DFT results

At the HSE level, orthorhombic Mg₃ZnO₄ (Pmma) shows a cell volume per atom of 9.4 Å³ per atom.
At the r²SCAN level, rhombohedral GaZr₄N₄ (R3m) shows a cell volume per atom of 13.3 Å³ per atom.
According to r2SCAN+D4, Sc2Al2Te5 (P63/mmc) has a cell volume per atom of 29.8 Å³ per atom.
According to r2SCAN+rVV10, trigonal Li₄Ba₂Cu₁₁ (P3̄m1) has a cell volume per atom of 19.4 Å³ per atom.
According to r2SCAN+rVV10, orthorhombic InAl₇Sb₈ (Pmn2₁) has a cell volume per atom of 29.8 Å³ per atom.
At the r2SCAN+rVV10 level, cubic Gd₃ZnO (Pm3̄m) shows a cell volume per atom of 21.5 Å³ per atom.
According to r2SCAN+rVV10, monoclinic SbI (antimony monoiodide) (C2/m) has a cell volume per atom of 38.3 Å³ per atom.
At the r²SCAN level, monoclinic Ag₂BiCu₄O₈ (P2/m) shows a cell volume per atom of 12.9 Å³ per atom.
At the r²SCAN level, tetragonal Hf₁₄Os₂₀CuGa₁₁ (I4̄) (no spin) shows a cell volume per atom of 16.0 Å³ per atom.
At the r2SCAN+rVV10 level, triclinic Cu₂InAlSe₃S (P1) shows a cell volume per atom of 21.9 Å³ per atom.
According to r²SCAN, cubic Sr₈Al₁₂SnO₂₄ (Pm3̄m) has a cell volume per atom of 18.9 Å³ per atom.
According to r²SCAN, monoclinic Hf₃ZrN₂ (C2/m) has a cell volume per atom of 15.7 Å³ per atom.
At the r²SCAN level, triclinic Cu₃GaAl₈O₁₅ (P1) shows a cell volume per atom of 9.7 Å³ per atom.
At the HSE level, Li12Nb2Sb2O15(O2) (Cm) shows a cell volume per atom of 9.4 Å³ per atom.
According to HSE, cubic Ge₃Te₂O₁₂ (P2₁3) has a cell volume per atom of 14.9 Å³ per atom.
At the r²SCAN level, trigonal Cs₂BaSc₉Hf₆N₁₈ (P3̄1m) shows a cell volume per atom of 13.1 Å³ per atom.
According to r²SCAN, orthorhombic Zr₃BN (Cmcm) has a cell volume per atom of 15.0 Å³ per atom.
According to r²SCAN, cubic MoCoAl (F4̄3m) has a cell volume per atom of 14.7 Å³ per atom.
According to r²SCAN, Sc4Hf4C7 (P2/m) has a cell volume per atom of 13.6 Å³ per atom.
According to r2SCAN+U, rhombohedral Mn₃Si₂O(PO₄)₆ (R3̄c) has a cell volume per atom of 12.6 Å³ per atom.
At the HSE level, tetragonal AcWN₃ (P4₁) (no spin) shows a cell volume per atom of 13.4 Å³ per atom.
According to r²SCAN, LiAl2SbO6 (R3) has a cell volume per atom of 9.4 Å³ per atom.
According to r2SCAN+U, triclinic Sr₈ScV₃O₁₆ (P1̄) has a cell volume per atom of 13.5 Å³ per atom.
At the r²SCAN level, NiCuZn2 (P4/mmm) shows a cell volume per atom of 12.0 Å³ per atom.
At the GGA-PBEsol level, LuAl26B54 (P6/mmm) shows a cell volume per atom of 8.6 Å³ per atom.
At the r²SCAN level, triclinic Ni₆IrZn₃Al₂ (P1) shows a cell volume per atom of 11.8 Å³ per atom.
At the r²SCAN level, Zr4VMoC2N2 (Pmma) shows a cell volume per atom of 13.1 Å³ per atom.
According to r2SCAN+rVV10, hexagonal TlZr₄Te₅ (P6₃/mmc) has a cell volume per atom of 26.1 Å³ per atom.
According to r²SCAN, monoclinic Th₅N₄H₈ (C2/c) has a cell volume per atom of 13.4 Å³ per atom.
At the r²SCAN level, tetragonal BaCa₈Y₄Hf₁₆Cu₆Te₁₂Se (P4/mmm) shows a cell volume per atom of 25.7 Å³ per atom.
According to r²SCAN, SnGeSi2H4 (Pm) has a cell volume per atom of 19.3 Å³ per atom.
At the r²SCAN level, monoclinic La₂Ta₂O₇Cl₂ (C2/m) shows a cell volume per atom of 15.1 Å³ per atom.